alpha-alumina, C_O–N_O center, charge +1, spin 1, about C1 symmetry, nucleus: Al with 5 O at 1.84 to 2.00 Å and 1 C at 2.14 Å, 2.14 Å from the atom with the most spin by hybrid DFT (HSE06) (remark: the ground state is unsure; the sign means little, as η is near 1) → quadrupole coupling eQVzz/h of ²⁷Al 2.96 MHz, field-gradient asymmetry η 0.97
aluminum nitride, Si_Al defect, charge 0, spin 1/2, about Cs symmetry, nucleus: Al with 4 N at 1.87 to 1.90 Å, 3.13 Å from the atom with the most spin, mean of 2 alike by DD-PBE0 on HSE06 geometries (remark: this charge is never the stable one) → quadrupole coupling eQVzz/h of ²⁷Al -2.36 MHz, net spin on the atom (in its Voronoi cell) 0.013 electrons